DFT results

Crystal; Symmetry; Functional; Remark; Energy of mixing from HfZrO4 and HfTiO4 in the I41/a structure [meV/atom]
TiZrHf2O8; I-4; rVV10+U; doubtful: it includes the strain energy of another functional's geometry; -0.135